Calculated properties

We ran DFT-r2SCAN on LiYS2 in R-3m and found that its G is 31.0 GPa, its E is 77.3 GPa, its Poisson's ratio ν is 0.25, its crystallographic density D_x is 3.25 g/cm3, its bulk modulus B is 49.7 GPa and its universal anisotropy index A^U is 0.88.

We ran DFT-r2SCAN on K2Tl(HF2)F4 in P-1, #2 and found that its computed direct band gap is 3.82 eV and its computed band-gap energy (incl. SOC) is 3.62 eV.